* 6R-tantalum(IV) sulfide, Ce<sub>Ta</sub> (site 2 of 2), substituted fraction x = 1/8: r2SCAN density of states within about 0.4 eV of the Fermi level 0.534 states/eV per atom
* Ag<sub>4</sub>Zn<sub>5</sub>, (100) film, approx. thickness: 8 Å, orientation: {110} (parent cubic basis), substitution: Au for outermost Ag: PBEsol work function 4.38 eV
* Nb<sub>3</sub>Si<sub>2</sub> [P4/mbm], Re<sub>Si</sub>, substituted fraction x = 1/12: SevenNet-0 (machine-learned potential) substitution energy 2.09 eV
* V<sub>2</sub>Au(001) surface [C2/m], 17.7 Å thick film: r2SCAN surface energy 1.68 J/m2
* BaMgBiF [P4/nmm]: r2SCAN+D3(BJ)-ATM hole mass (harmonic mean over directions) 0.396 m_e
* chalcopyrite cadmium tin phosphide: PBEsol volume 25.1 Å³/atom
* Ag<sub>4</sub>SnSe<sub>5</sub>(001) surface [I4/m], 8.2 Å thick film: HISS (remark: doubtful: it includes the strain energy of another functional's geometry) surface energy 0.32 J/m2
* ordered Ga<sub>0.375</sub>Al<sub>0.625</sub>P [Amm2], As<sub>P</sub> (site 5 of 6), substituted fraction x = 1/16: DD-PBE0 theoretical widest gap near the Fermi level 2.171 eV, theoretical gap between filled and empty levels 2.171 eV
* AgBi<sub>2</sub>S<sub>3</sub>Cl(010) surface [P2<sub>1</sub>/m], 4.0 Å thick film: PBEsol ionization energy 5.43 eV
* stannite-type Cu<sub>2</sub>CdSnTe<sub>4</sub>, Ca<sub>Cd</sub>, substituted fraction x = 1/4: HSE06 substitution energy -1.67 eV
* Zr<sub>8</sub>Au [I4/mmm]: rev-vdW-DF2 (remark: doubtful: it includes the strain energy of another functional's geometry) energy of formation -0.10 eV/atom
* ScHfCuGa [F-43m], neutral Hf vacancy, 32-atom cell: TM density of states within about 0.4 eV of the Fermi level 0.756 states/eV per atom, spin polarisation near the Fermi level 0.55 %, net spin moment of the cell 1.047 μB, largest spin moment on one atom 0.123 μB
* CaGaAl<sub>2</sub>(001) surface [Pnma], 5.6 Å thick film: r2SCAN+rVV10 (remark: doubtful) work function 3.84 eV
* K<sub>2</sub>B<sub>2</sub>ZrO<sub>6</sub> [R-3m], Ca<sub>K</sub>, substituted fraction x = 1/8: SevenNet-l3i5 (machine-learned potential) substitution energy -1.15 eV
* Ca<sub>2</sub>RhAgN [P4/mmm], v<sub>Rh</sub>[0], 30-atom cell, chemical potentials of the pure elements: HSE06 (remark: doubtful: it includes the strain energy of another functional's geometry) defect formation energy 2.66 eV
* Fe [P6/mmm], (10-10) surface, 7.8 Å film: r2SCAN density of states within about 0.2 eV of the Fermi level 0.829 states/eV per atom, largest spin moment on one atom 3.049 μB
* Nb8Ir [Fmmm], (010) surface, 9.7 Å film: HSE06 work function 3.86 eV
* MnAl3 [P42/mnm], (100) surface, 12.4 Å film: r2SCAN work function 3.76 eV
* ordered GaP<sub>0.25</sub>As<sub>0.25</sub>Sb<sub>0.5</sub> [Cm], Si<sub>P</sub> (site 1 of 2), substituted fraction x = 1/4: HSE06 theoretical widest gap near the Fermi level 0.764 eV, theoretical gap between filled and empty levels 0.000 eV
* β-indium(III) sulfide, As<sub>S</sub> (site 1 of 3), substituted fraction x = 1/24: r2SCAN+rVV10 substitution energy 2.50 eV
* Pd7In [I4/mmm]: HSE06 theoretical band gap 0.00 eV
* AlB2-type molybdenum diboride: v2-sregTM density of states within about 0.4 eV of the Fermi level 0.502 states/eV per atom
* Cu2GaAsSe4 [I-42m], (100) surface, 8.5 Å film: PET-OMat-S (machine-learned potential) surface energy 0.49 J/m2
* Mo5WIr4Ni2 [Cm]: PBEsol volume 14.1 Å³/atom